{"compound": "H interstitial near Si3N4 on both polar faces of GaN", "system": "Ga-face (0001) GaN against a-Si3N4, interface 1, 2.7 Å into the amorphous side, neighbours 1 N (charge +2) or 1 Si (charge -1)", "method": "r2SCAN", "remark": "one site in one model; one charge is only metastable; the glass itself may hold the carrier; the defect moves or rebonds away from this site; the same calculation in HSE06 missed its lab check", "thermodynamic charge-state transition energy (+2/+1) from the valence band top of GaN [eV]": -0.56}
{"compound": "V_N near the SiO2/GaN interface on the polar faces of GaN", "system": "GaN side of interface 1, the Ga-face (0001) of GaN facing SiO2, 1.3 Å in, 4 Ga neighbours", "method": "TASK", "remark": "one site in one model; a metastable level in HSE06; the defect moves or rebonds away from this site; includes a wider rearrangement of the stack; a lower state of another sort isn't counted; not converged with the cell's size; the same calculation in HSE06 missed its lab check", "thermodynamic charge-state transition energy (+3/+2) from the valence band top of GaN [eV]": 1.44}
{"compound": "C substituting for Ga near the interface of Al2O3 on GaN(0001)", "system": "distance from interface 1 1.3 Å, within GaN, (0001) Ga-face in contact with Al2O3", "method": "r2SCAN", "remark": "one site in one model; one charge is only metastable; the same calculation in HSE06 missed its lab check", "thermodynamic charge-state transition energy (0/-1) from the valence band top of GaN [eV]": 2.99}
{"compound": "an O vacancy near the interface of Al2SiO5 on GaN(0001)", "system": "0.8 Å into the amorphous Al2SiO5 from interface 1, the Ga face, (0001), of GaN against Al2SiO5, at a site bonded to 2 Al + 1 Ga", "method": "TASK", "remark": "one site in one model; a lower structure may be missing; the same calculation in HSE06 missed its lab check", "thermodynamic charge-state transition energy (+2/+1) from the valence band top of GaN [eV]": 1.88}